{"compound": "Cu", "space_group": "Fm-3m", "system": "Cl on Cu's site", "method": "RPBE + defect scattering theory", "Δρ0/c in the dilute limit [μΩ cm per at.%]": 8.56}
{"compound": "rhodium aluminide (RhAl)", "space_group": "No. 221", "system": "interstitial oxygen (Oᵢ)", "method": "LAK + defect scattering theory", "remark": "not checked against measurements", "Δρ0/c in the dilute limit [μΩ cm per at.%]": 14.2}